Simulation summary

At the HSE06 level, BaBiMg2Sb in P3m1, trigonal (on the lattice of SrMg2SbBi) shows a calculated band gap of 1.22 eV. According to rVV10, Br4CaCl2Mn in C2, monoclinic has a shear modulus (Hill average) of 6.08 GPa, a Young's modulus (Hill average) of 16.36 GPa, a highest zone-centre vibration of the computed cell of 320.1 cm⁻¹, a largest spin moment on one atom of 2.888 μB, an energy of mixing from CaMnCl6 and CaMnBr6 in the C2 structure of -8.530 meV/atom and a Poisson's ratio (Hill average) of 0.345. At the HSE06 level, LiTaN2 in I-42d shows a lowest optical phonon at the zone centre (negative if imaginary) of 185.9 cm⁻¹. According to B3PW91, Na3LiSr2O4 in Cm (remark: doubtful: it includes the strain energy of another functional's geometry) has an energy of mixing from Na2SrO2 and Li2SrO2 in the P-3m1 structure of 20.27 meV/atom. At the PBEsol level, Cd6SeSTe4 in C2 (remark: doubtful: it relaxed to a cell whose proportions differ from the given one's by over 8%) shows a formation energy of -0.35 eV/atom. At the r2SCAN level, AsCdP in P3m1, trigonal shows a volume of 20.4 Å³/atom. According to PBEsol+D3, RbSe in P-6m2 has a calculated smallest direct gap of 1.098 eV. At the PBEsol level, CY2Zn in P63/mmc, hexagonal (remark: without LO-TO splitting) shows a highest zone-center phonon of 410 cm-1. At the WC level, BiMg2SbSr in P3m1, trigonal shows a formation energy of -0.73 eV/atom. At the r²SCAN+SOC level, Nb5Ru in P4/mmm, tetragonal shows a volume of 17.2 Å³/atom. At the HSE06 level, HRbSbSc in P3m1, trigonal shows a calculated band gap of 2.46 eV. According to AM05, HfPtAl in P63/mmc (on the lattice of TiPtAl) has a density of states within about 0.2 eV of the Fermi level of 0.474 states/eV per atom.